Simulation summary

According to B3LYP-D4/C-PCM, the second transition state in the aqueous oxidation of the Ga-P bond of Ga(OH)2(H2O)-PH2 (a cluster model of GaP) by Cl2 (3 further explicit waters, etchant at 1 mol/L, multistep oxidation; at this point: Ga-P breaks) has a Ga–P_LG distance (LG: leaving group) of 3.475 angstrom and an unsigned wavenumber of the imaginary mode of 50 cm-1.